Calculations on a Cl atom (bonded to 2 Zr of the surface) of reacted WCl6 (split into Cl5W (on O and Zr) and Cl (on Zr)) on clean monoclinic ZrO2(-111) surface (coverage 0.75 per nm²) with r2SCAN+rVV10 (remark: other products may be lower) yield a shortest bond length Cl-Zr (to the surface) of 2.58 Å, a longest bond length Cl-Zr (to the surface) of 3.03 Å and a height above the adsorbate-free surface's top heavy atom of 0.9 Å.